compound  space group  system  theory  remark  result
ZrSiO4  I41/amd  Zr-site Mo (Mo_Zr)  DD-RSH-CAM  -  nearest-neighbour distance d_NN of Mo (neighbour: O), charge +2 1.98 angstrom; off-centre displacement of the Mo atom at charge +2 0.00 angstrom; nearest-neighbour distance d_NN of Mo (neighbour: O), charge +1 2.07 angstrom; off-centre displacement of the Mo atom at charge +1 0.00 angstrom; nearest-neighbour distance d_NN of Mo (neighbour: O), charge 0 2.04 angstrom; off-centre displacement of the Mo atom at charge 0 0.19 angstrom
bare Pt(111)  -  ordered monolayer of the amine C18H39N (R-NH2 → RNH2*, R = octadecyl), 5 molecules per nm², 1 per cell  r²SCAN+rVV10 on rev-vdW-DF2 geometries  not checked against measurements  ΔE_rxn per molecule (vs uncoated surface + gas, negative if favourable) -2.48 eV; work function of the unfunctionalized surface 5.84 eV
diffusion of the pair of substitutional C and a vacancy on Si sites along the (011) twin boundary in C54 TiSi2  -  with a the shortest axis and c the longest  RPBE  not checked against measurements  migration barrier E_m, [100] direction 1.17 eV; migration barrier E_m, [01-1] direction 0.91 eV; excess migration barrier over bulk for the easiest direction -0.20 eV; migration barrier in the easiest direction minus the bulk's, plus the segregation energy -0.30 eV
amorphous indium gallium zinc oxide with an atomic ratio of In:Ga:Zn = 4:2:3  -  O atom (bonded to 4 In; 3.74 Å from the defect) at an O vacancy with one H 3.4 Å away (charge -1; as H on metal; the missing O was bonded to 1 In, 1 Ga and 2 Zn; the metals nearest to the vacant site are In at 1.4 Å, In at 2.1 Å, In at 2.1 Å, Zn at 3.0 Å and Ga at 3.4 Å)  LAK on r²SCAN geometries  such values missed their lab check; a learned potential made the glass; metals trap two of the electrons, and in HSE06 such forms are almost never as stable as charge +1  nuclear quadrupole coupling constant C_Q of ¹⁷O 1.71 MHz
a-InGaZnO4 with 6.9 surface OH sites per nm²  -  band of the skeletal bend at Al bonded to C and three O (the lower in wavenumber of 2 such; 2 modes per cell) at the reacting site before the step O-AlMe(OiPr)* + H2O → O-Al(OH)(OiPr)* + CH4 (earlier: AlMe2(OiPr) monomer binds at O-H and loses Me as CH4), 1.2 nm² cell  rev-vdW-DF2  such values missed their lab check in r2SCAN+rVV10; one small patch, and a learned potential made the glass  intensity-weighted average harmonic wavenumber 419 cm^-1
MoP  P-6m2  freestanding 0.65-nm-thick (11-20)-oriented thin film, 4 atomic layers, with 5.6 O atoms/nm² adsorbed in an ordered layer on the top face  r2SCAN  not checked against measurements; magnetic here, unlike the bulk, perhaps spuriously  surface binding energy per adsorbed O atom with respect to ½ O2 (negative if favourable, not ZPE-corrected) -3.37 eV
hydroxylated wurtzite ZnO(0001) surface with 5.6 OH per nm² in bridge sites  -  surface Zn atom (bonded to 3 O, and to N of the adsorbate; 1.0 Å below the adsorbate-free surface's top heavy atom) beside intact adsorbed HfCp(NMe2)3, coverage 0.92 per nm²  HSE06 ΔSCF on r²SCAN+rVV10 geometries  its lab check passed, but had no case like this; the slab has an unscreened polarization field; partly dissociated, with a bond stretched by over 18%; the slab's own field lowers the top's lines by roughly 0.2 eV against the substrate's; its calibration, in a metal, may not carry over; a bond of the surface opens; less sure, as electrons probably drifted into a level that the hole pulls down  Zn 2p3/2 BE (vs. E_vac of the adsorbate-free surface, one-point calibration to experiment) 1024.17 eV
SiO2 on Si0.75Ge0.25(001) strained to Si  -  Si dangling bond (backed by two Si and one Ge, a centre of the Pb family) near the interface, 0.9 Å into the Si0.75Ge0.25 from interface 1, total charge 0, reaction: Si-H + H2S → Si-SH + H2  HSE06 + transition-state theory with a kT/h prefactor  one path at one site in one model; the products have a lower arrangement; not checked against measurements  log10 of the backward rate constant in s⁻¹, including ZPE correction, at 125 °C -0.9; log10 of the backward rate constant in s⁻¹, including ZPE correction, at 400 °C 5.0
the reaction Rh(Me-amd)(CO)2* → Rh(CH3NC(CH3)NCH2)(CO)2* + H* on Rh(111) precovered with 10.2 Si per nm²  -  1.57 nm² cell, Me-amd: N,N'-dimethylacetamidinate  rev-vdW-DF2  this method missed its lab check on clean surfaces' barriers; it binds differently on the clean surface  change in transition-state energy from the clean surface, with both energies relative to the gas 0.81 eV
an As vacancy with added F near the interface of Al2O3 on cation-terminated In0.5Ga0.5As(001)  -  2.0 Å into the In0.5Ga0.5As from interface 1, the upper cation-terminated (001) face of In0.5Ga0.5As against Al2O3  HISS  one site in one model; a metastable level in HSE06; its depth differs with its charge; the same calculation in HSE06 missed its lab check  (+2/+1) charge transition level above the VBM of In0.5Ga0.5As 0.48 eV; (+1/0) charge transition level above the VBM of In0.5Ga0.5As 0.23 eV
4H-SiC/SiO2 heterostructure formed on the polar faces (model no. 4)  -  C atom (bonded to 1 C at 1.65 Å and 3 Si at 1.89 to 2.00 Å; 2.1 Å from the defect's centre; 1.3 Å into the 4H-SiC from the interface at the Si face (0001) of 4H-SiC) at a regular C-C bond with added 2 F (charge -2; 0.2 Å into the amorphous SiO2 from the interface at the Si face (0001) of 4H-SiC) in a stack  HSE06 ΔSCF  atoms' shifts narrowly missed their lab check; one small model of the interface; the passivant doesn't stay bonded at the defect  C 1s BE shift vs. the same atom without the defect -1.18 eV
bare tetragonal SrTiO3(001), SrO-ended  -  ordered monolayer of the amine C8H19N (R-NH2 → RNH2*, R = octyl)  rev-vdW-DF2  this kind of calculation missed its lab check  most favorable packing density by energy per molecule (3.3 or 4.95) 4.95 molecules/nm²
Ga-Zn-O in the amorphous phase (Ga:Zn at. ratio 1:1)  -  O atom (bonded to 1 Ga and 3 Zn; 3.08 Å from the defect) at interstitial H (charge +1; as a hydroxyl; nearest metals Zn at 2.4 Å, Zn at 2.4 Å, Zn at 2.4 Å, Zn at 2.7 Å and Ga at 2.7 Å)  r2SCAN  such values missed their lab check; a learned potential made the glass; the sign means little, as η is near 1  nuclear quadrupole coupling constant C_Q of ¹⁷O -2.89 MHz; quadrupole asymmetry parameter η 0.90
the gas-phase dissociative electron attachment e⁻ + TaF5(NCMe) → TaF4(NCMe)⁻ (rearranged) + F  -  NCMe: acetonitrile  r²SCAN-D4//ωB97X-D3(BJ)  not checked against measurements  reaction threshold energy from thermochemistry at 0 K 3.36 eV
orthorhombic Sb2Se3  Pnma  Sb-site Gd (Gd_Sb), on the 4c site with 6 Se neighbours at a mean 2.95 Å, with the pure elements as reservoirs  r²SCAN+rVV10 with HSE06 band edges  the guest's 4f shell is frozen; not checked against measurements  defect formation energy with E_F halfway between the VBM and CBM -4.51 eV; thermodynamically stable charge state at E_F = E_VBM + E_g/2 0.00 e
amorphous indium gallium zinc oxide with an atomic ratio of In:Ga:Zn = 2:1:2  -  In atom (bonded to 5 O at 2.02 to 2.42 Å), defect-free, quenched sample 7  r2SCAN  such values missed their lab check, which had only other elements; a learned potential made the glass  ¹¹⁵In NQCC (C_Q) 316 MHz; quadrupole asymmetry parameter η 0.67
reactant complex of the gas-phase protolysis Cu(dmap)2 + (CH3)2NNH2 → Cu(CH3N(CH3)NH)(dmap) + Hdmap  -  doublet; Hdmap: 1-dimethylamino-2-propanol, dmap: 1-dimethylamino-2-propoxide  ωB97M-V//ωB97X-D3(BJ)  not checked against measurements  relative enthalpy at 298 K (vs. separated reactants) -53.2 kJ mol⁻¹
monoclinic HfO2  -  N–Cu defect pair (N_O–Cu_i), charge +1, spin 1/2, on the O site with 3 Hf at a mean 2.08 Å, about C1 symmetry, nucleus: Hf with 7 O at 2.04 to 2.23 Å and 1 Cu at 2.54 Å, 2.54 Å from the atom with the most spin  PBEsol on HSE06 geometries  hardly checked against measurements for such a metal; the isotropic part lacks core polarization  isotropic hyperfine coupling constant of ¹⁷⁷Hf -4.71 MHz; ¹⁷⁷Hf anisotropic hyperfine parameter b (A∥ = a + 2b) -0.21 MHz
SiH3CH3* → SiH2CH3* + H* on I-precovered, Si-terminated NbSi2(10-12) (5.2 I/nm²)  -  1.53 nm² cell  r²SCAN+rVV10//rev-vdW-DF2  not checked against measurements; the surface itself rearranges; an adsorbed state may be short-lived; the layer rearranges into a higher form than its reference, and a lower one may exist  energy of reaction with all species adsorbed separately -0.56 eV
substitutional Al_Hf defect at the (010) 180° domain wall of Pca2_1 HfO2  -  with the tetragonal pattern kept and the polar layers in register, at -1% biaxial strain across the polar axis, charge -1, defect at (0, 0, 0) of the non-polar parent's cell, one defect per 53 Å² of wall, wall moving with oxygen staying in its cation tetrahedron  HSE06 on r²SCAN+rVV10 geometries  not checked against measurements; the wall slides freely from some places; uncorrected for its images' field, which can attract the wall  ΔE_barrier for the DW to pass the defect, overall, easier direction 0.465 eV; highest overall energy barrier for domain-wall motion past the defect in the harder direction 0.466 eV
In-Ga-O in the amorphous phase (In:Ga at. ratio 1:1)  -  O atom (bonded to 2 In and 1 Ga; 3.47 Å from the defect) at interstitial H (charge +1; as a hydroxyl; nearest metals In at 2.5 Å, Ga at 2.5 Å, Ga at 2.7 Å, Ga at 3.1 Å and Ga at 3.1 Å)  r2SCAN  such values missed their lab check; a learned potential made the glass; includes a lasting rearrangement of the glass  nuclear quadrupole coupling constant C_Q of ¹⁷O 4.92 MHz; quadrupole asymmetry parameter η 0.48
In-Ga-O in the amorphous phase (In:Ga at. ratio 1:2)  -  O atom (bonded to 1 In and 3 Ga; 2.59 Å from the defect) at interstitial H (charge -1; as H on metal; nearest metals Ga at 1.5 Å, Ga at 1.9 Å, Ga at 2.8 Å, In at 3.0 Å and Ga at 3.1 Å)  r2SCAN  such values missed their lab check; a learned potential made the glass; usually not the lowest form at this charge  nuclear quadrupole coupling constant C_Q of ¹⁷O 1.87 MHz; quadrupole asymmetry parameter η 0.89
bare Cu(100)  -  Si atom (bonded to 2 N and 2 C) of intact adsorbed SiMe2(NMe2)2, coverage 0.99 per nm²  r²SCAN ΔSCF on r²SCAN+rVV10 geometries  not checked against measurements; the hole is probably overscreened in this small cell  core-level Si 2p3/2 binding-energy shift (relative to Si bonded to 2 N and 2 C in gaseous SiMe2(NMe2)2, after adding the adsorbate-free surface's work function) 0.66 eV; final-state (screening) part of the Si 2p3/2 shift (relative to Si bonded to 2 N and 2 C in gaseous SiMe2(NMe2)2, after adding the adsorbate-free surface's work function) -1.72 eV
(101)-oriented alpha-cristobalite SiO2 with a silanol number of 4.9 OH/nm2 (all single silanols)  -  reaction O-SiMe(NMe2)2* + NH3 → O-SiMe(NH2)(NMe2)* + HNMe2 (co-reactant's ligand exchange; following O-H* + SiMe(NMe2)3 → O-SiMe(NMe2)2* + HNMe2; the grafted Si is bonded to one O of the surface), 1.63 nm² cell  HSE06-D3(BJ)//r²SCAN+rVV10  not checked against measurements  E(pre-reaction complex) − E(surface) − E(gas-phase reactant) -0.67 eV; overall reaction energy ΔE (isolated reactants → isolated products) 0.00 eV; net energy change from isolated reactants to isolated products at the most favorable site examined -0.09 eV; energy of reaction with all products still adsorbed, relative to the isolated reactants -0.40 eV; energy required to desorb the gaseous product 0.39 eV